Compound & Symmetry & Case & Functional & Reflectivity at 589 nm [%] & Index of refraction n for 589 nm light & Imaginary refractive index (589 nm) & Index of refraction n for 193 nm light & Imaginary refractive index (193 nm) \\
\hline
LaIn2BiSe4 & P2/m, monoclinic & biaxially strained by -1.2% in the (010) plane & GGA-PBEsol & 47.81 & 3.905 & 2.424 & 0.929 & 1.917 \\
RuAl2 & I4/mmm & -1% uniaxial strain along [110] & TASK & 40.17 & 4.346 & 0.689 & 2.173 & 2.442 \\
CaMgCu2Sb2 & P-3m1 & - & r²SCAN & 48.21 & 4.807 & 1.845 & 1.259 & 2.179 \\
K2BaPtO4 & I-4m2, tetragonal & biaxially strained by +2% in the (001) plane & SCAN & 20.23 & 1.272 & 1.103 & 2.229 & 1.006 \\